## cubic V6IrPt (Pm-3)
DFT-r2SCAN results
interband part of Im ε(ω) at a photon energy of 3 eV: 17
interband part of Im ε(ω) at a photon energy of 5 eV: 8.8

## Pd2RuTe2 (Ibam)
DFT-r2SCAN results
interband part of Im ε(ω) at a photon energy of 0.5 eV: 55
interband part of Im ε(ω) at a photon energy of 0.75 eV: 40
interband part of Im ε(ω) at a photon energy of 1 eV: 27
interband part of Im ε(ω) at a photon energy of 1.25 eV: 20
interband part of Im ε(ω) at a photon energy of 1.5 eV: 23
interband part of Im ε(ω) at a photon energy of 2 eV: 26